Calculated properties

Task: estimate the GGA-PBEsol result for Ga6PAs5 (C2).
Answer: longitudinal wave velocity of the polycrystalline aggregate 5.063 km/s, polycrystalline transverse sound velocity 2.954 km/s and Debye temperature from elastic wave velocities 347.0 K

Task: estimate the PET-OMAD-S (machine-learned potential) result for YAuAgIn (F$\bar{4}$3m).
Answer: longitudinal wave velocity of the polycrystalline aggregate 3.465 km/s, polycrystalline transverse sound velocity 1.555 km/s and Debye temperature from elastic wave velocities 191.4 K

Q: What does GGA-PBEsol give for CsRbH$_2$BrCl$_3$ (C2)?
A: The longitudinal wave velocity of the polycrystalline aggregate is 2.604 km/s, the polycrystalline transverse sound velocity is 1.368 km/s and the Debye temperature from elastic wave velocities is 148.7 K.

Task: estimate the GGA-PBEsol result for Ga3Al2P2Sb3 (Cm).
Answer: longitudinal wave velocity of the polycrystalline aggregate 4.956 km/s, polycrystalline transverse sound velocity 2.823 km/s and Debye temperature from elastic wave velocities 319.5 K

Task: estimate the HISS result for Ba$_2$UNiO$_6$ (Fm$\bar{3}$m) (remark: doubtful).
Answer: longitudinal wave velocity of the polycrystalline aggregate 5.273 km/s, polycrystalline transverse sound velocity 2.823 km/s and Debye temperature from elastic wave velocities 386.7 K

Q: What does GGA-PBEsol give for antiperovskite Na$_3$TeH?
A: The longitudinal wave velocity of the polycrystalline aggregate is 4.015 km/s, the polycrystalline transverse sound velocity is 2.457 km/s and the Debye temperature from elastic wave velocities is 293.5 K.

Q: What does GGA-PBEsol give for Ir$_2$Pd$_2$Co$_3$NiSi$_4$ (Fmm2)?
A: The longitudinal wave velocity of the polycrystalline aggregate is 5.680 km/s, the polycrystalline transverse sound velocity is 2.697 km/s and the Debye temperature from elastic wave velocities is 392.3 K.

Q: What does GGA-PBEsol give for Al9Ni4Pt2 (R3)?
A: The longitudinal wave velocity of the polycrystalline aggregate is 6.285 km/s, the polycrystalline transverse sound velocity is 3.599 km/s and the Debye temperature from elastic wave velocities is 490.0 K.

Task: estimate the PET-OMat-S (machine-learned potential) result for In$_3$GaAl$_2$N$_3$AsP$_2$ (P1).
Answer: longitudinal wave velocity of the polycrystalline aggregate 5.218 km/s, polycrystalline transverse sound velocity 2.728 km/s and Debye temperature from elastic wave velocities 344.9 K

Q: What does GGA-PBEsol give for La$_3$ScCo$_4$Ge$_2$Si$_2$ (I4mm) (remark: doubtful: it relaxed to a cell whose proportions differ from the given one's by over 8%)?
A: The longitudinal wave velocity of the polycrystalline aggregate is 4.097 km/s, the polycrystalline transverse sound velocity is 2.200 km/s and the Debye temperature from elastic wave velocities is 276.7 K.

Task: estimate the GGA-PBEsol result for Na$_3$TeF (Pm$\bar{3}$m).
Answer: longitudinal wave velocity of the polycrystalline aggregate 4.144 km/s, polycrystalline transverse sound velocity 2.478 km/s and Debye temperature from elastic wave velocities 298.7 K

Task: estimate the PET-OMAD-S (machine-learned potential) result for GaSi$_2$GeC$_3$N (Pm).
Answer: longitudinal wave velocity of the polycrystalline aggregate 9.142 km/s, polycrystalline transverse sound velocity 5.597 km/s and Debye temperature from elastic wave velocities 829.3 K

Task: estimate the GGA-PBEsol result for Zr6RuInSi (P-6).
Answer: longitudinal wave velocity of the polycrystalline aggregate 5.044 km/s, polycrystalline transverse sound velocity 2.600 km/s and Debye temperature from elastic wave velocities 318.4 K

Q: What does GGA-PBEsol give for inverse perovskite Ba$_3$PbO?
A: The longitudinal wave velocity of the polycrystalline aggregate is 3.358 km/s, the polycrystalline transverse sound velocity is 2.004 km/s and the Debye temperature from elastic wave velocities is 208.6 K.

Task: estimate the SevenNet-0 (machine-learned potential) result for La2NiGa6 (Fm-3m).
Answer: longitudinal wave velocity of the polycrystalline aggregate 4.047 km/s, polycrystalline transverse sound velocity 1.838 km/s and Debye temperature from elastic wave velocities 227.6 K

Task: estimate the GGA-PBEsol result for CsHg$_2$TlTe$_2$Se$_2$ (C2).
Answer: longitudinal wave velocity of the polycrystalline aggregate 1.821 km/s, polycrystalline transverse sound velocity 0.971 km/s and Debye temperature from elastic wave velocities 97.04 K

Task: estimate the GGA-PBEsol result for La$_3$Pt$_3$InGaSn (Pm).
Answer: longitudinal wave velocity of the polycrystalline aggregate 3.822 km/s, polycrystalline transverse sound velocity 1.953 km/s and Debye temperature from elastic wave velocities 231.0 K

Task: estimate the GGA-PBEsol result for SrCaMg$_8$Ge$_6$ (I4/mmm).
Answer: longitudinal wave velocity of the polycrystalline aggregate 5.230 km/s, polycrystalline transverse sound velocity 3.111 km/s and Debye temperature from elastic wave velocities 365.6 K

Task: estimate the PET-OMat-S (machine-learned potential) result for Al$_3$GaPAs$_2$Sb (P1).
Answer: longitudinal wave velocity of the polycrystalline aggregate 5.399 km/s, polycrystalline transverse sound velocity 3.108 km/s and Debye temperature from elastic wave velocities 354.4 K

Q: What does GGA-PBEsol give for Mg2Cd2S2TeSe (Pm)?
A: The longitudinal wave velocity of the polycrystalline aggregate is 4.096 km/s, the polycrystalline transverse sound velocity is 1.880 km/s and the Debye temperature from elastic wave velocities is 210.8 K.

Task: estimate the GGA-PBEsol result for MgCd$_3$S$_3$Se (Pmmm).
Answer: longitudinal wave velocity of the polycrystalline aggregate 4.850 km/s, polycrystalline transverse sound velocity 2.636 km/s and Debye temperature from elastic wave velocities 323.1 K

Task: estimate the vdW-DF result for vacancy-ordered double perovskite Rb2TiCl6 (Fm-3m).
Answer: longitudinal wave velocity of the polycrystalline aggregate 3.024 km/s, polycrystalline transverse sound velocity 1.622 km/s and Debye temperature from elastic wave velocities 173.3 K

Q: What does PBEsol+D3(BJ) give for Mg$_2$InCuAl$_3$Ge$_2$ (Amm2)?
A: The longitudinal wave velocity of the polycrystalline aggregate is 5.200 km/s, the polycrystalline transverse sound velocity is 2.825 km/s and the Debye temperature from elastic wave velocities is 364.1 K.

Q: What does PET-OMat-S (machine-learned potential) give for Ti$_4$MnSe$_8$ (F$\bar{4}$3m)?
A: The longitudinal wave velocity of the polycrystalline aggregate is 3.675 km/s, the polycrystalline transverse sound velocity is 1.736 km/s and the Debye temperature from elastic wave velocities is 205.0 K.

Q: What does PET-MAD-S 1.6 (machine-learned potential) give for rock-salt SnSe (Fm-3m)?
A: The longitudinal wave velocity of the polycrystalline aggregate is 3.769 km/s, the polycrystalline transverse sound velocity is 2.083 km/s and the Debye temperature from elastic wave velocities is 229.2 K.
When SnSe (Pnma) is measured, the longitudinal speed of sound is 2730 m/s (ultrasonic pulse echo) and the transverse speed of sound is 1250 m/s (ultrasonic pulse echo). When SnSe (orthorhombic distorted rock salt, Pnma) is measured, the Debye temperature is 188 K (300 K).

Q: What does PET-OMAD-S (machine-learned potential) give for Ga$_2$AlInAs$_2$Sb$_2$ (C2/m)?
A: The longitudinal wave velocity of the polycrystalline aggregate is 3.905 km/s, the polycrystalline transverse sound velocity is 2.105 km/s and the Debye temperature from elastic wave velocities is 231.7 K.

Task: estimate the GGA-PBEsol result for MnFeGe (Pmmn).
Answer: longitudinal wave velocity of the polycrystalline aggregate 5.384 km/s, polycrystalline transverse sound velocity 2.594 km/s and Debye temperature from elastic wave velocities 373.0 K

Q: What does GGA-PBEsol give for Yb$_2$PdPt$_5$ (I4/mmm)?
A: The longitudinal wave velocity of the polycrystalline aggregate is 3.953 km/s, the polycrystalline transverse sound velocity is 2.010 km/s and the Debye temperature from elastic wave velocities is 263.6 K.

Task: estimate the SevenNet-l3i5 (machine-learned potential) result for PtS (Fm$\bar{3}$m).
Answer: longitudinal wave velocity of the polycrystalline aggregate 3.625 km/s, polycrystalline transverse sound velocity 1.093 km/s and Debye temperature from elastic wave velocities 145.5 K

Task: estimate the PET-OMAD-S (machine-learned potential) result for GaB$_4$As$_2$P$_2$Sb (P1).
Answer: longitudinal wave velocity of the polycrystalline aggregate 6.935 km/s, polycrystalline transverse sound velocity 4.208 km/s and Debye temperature from elastic wave velocities 562.0 K

Task: estimate the GGA-PBEsol result for Ta4VMo (I4/mmm).
Answer: longitudinal wave velocity of the polycrystalline aggregate 4.583 km/s, polycrystalline transverse sound velocity 2.168 km/s and Debye temperature from elastic wave velocities 285.4 K

Q: What does GGA-PBEsol give for CuZnCdInS$_4$ (I$\bar{4}$)?
A: The longitudinal wave velocity of the polycrystalline aggregate is 4.766 km/s, the polycrystalline transverse sound velocity is 2.328 km/s and the Debye temperature from elastic wave velocities is 281.0 K.